gaseous BiMe2⁻ (singlet, anion of: dimethylbismuth) was studied in ωB97X-D3(BJ), where its Hirshfeld atomic charge of Bi equals -0.42 e and its charge per CH3 ligand (Hirshfeld) equals -0.29 e.